Simulation summary

trigonal WMoSeSTe2 (space group P3m1, trigonal), superlattice with 1/1 periodicity
functional: PBE+D3(BJ)
highest Γ-point phonon frequency of the simulation cell: 408.7 1/cm

trigonal Na2GaAlO4 (space group P-3m1, trigonal)
functional: MACE-MPA-0 (machine-learned potential)
highest Γ-point phonon frequency of the simulation cell: 656.8 1/cm

hexagonal WMoCo3Ni3 (space group P-6m2, hexagonal), superlattice with 1/1 periodicity
functional: EAM (force field)
highest Γ-point phonon frequency of the simulation cell: 289.7 1/cm

trigonal HfGeSi4C6 (space group P3m1, trigonal), superlattice with 1/1 periodicity
functional: GFN1-xTB (tight binding)
highest Γ-point phonon frequency of the simulation cell: 857.5 1/cm

InAl2N2Sb (space group Imm2)
functional: MACE-MPA-0 (machine-learned potential)
highest Γ-point phonon frequency of the simulation cell: 683.6 1/cm

ferroselite (FeSe2)
functional: GGA-PBEsol
highest Γ-point phonon frequency of the simulation cell: 327.1 1/cm

Mg2Pt2TlHgSi2 (space group P3m1), 1 + 1 superlattice
functional: PET-OMAD-S (machine-learned potential)
highest Γ-point phonon frequency of the simulation cell: 342.6 1/cm

orthorhombic ZrTi2VGe4 (space group Pmmm, orthorhombic)
functional: PET-OMAD-S (machine-learned potential)
highest Γ-point phonon frequency of the simulation cell: 317.5 1/cm

hexagonal Y2O3 (space group P-3m1, trigonal)
functional: GGA-PBE
highest Γ-point phonon frequency of the simulation cell: 484.6 1/cm

orthorhombic NaAgAuAs (space group Amm2, orthorhombic), superlattice with 1/1 periodicity
functional: PET-OMAD-S (machine-learned potential)
highest Γ-point phonon frequency of the simulation cell: 275.6 1/cm

cubic Ca2ScReO6 (space group Fm-3m, cubic)
functional: SevenNet-l3i5 (machine-learned potential)
highest Γ-point phonon frequency of the simulation cell: 839.4 1/cm

tetragonal YTaO4 (space group I-4m2, tetragonal)
functional: GGA-PBE
highest Γ-point phonon frequency of the simulation cell: 688.1 1/cm

hexagonal TiMoSe2S2 (space group P-6m2, hexagonal), superlattice with 2/2 periodicity
functional: GFN1-xTB (tight binding)
remark: doubtful: it relaxed to a cell whose proportions differ from the given one's by over 8%
highest Γ-point phonon frequency of the simulation cell: 379.8 1/cm

trigonal Ba6PNBi2 (space group P-3m1, trigonal), superlattice with 1/1 periodicity
functional: PET-OMat-S+D3(BJ) (machine-learned potential)
highest Γ-point phonon frequency of the simulation cell: 349.4 1/cm

rhombohedral HgZnSeS (space group R3m, rhombohedral), superlattice with 1/1 periodicity
functional: GGA-PBE
highest Γ-point phonon frequency of the simulation cell: 253.2 1/cm

orthorhombic NaAgO (space group Pmmm, orthorhombic), superlattice with 1/1 periodicity
functional: GGA-PBEsol
highest Γ-point phonon frequency of the simulation cell: 619.2 1/cm

2H-AlN
functional: GGA-PBEsol
highest Γ-point phonon frequency of the simulation cell: 715.4 1/cm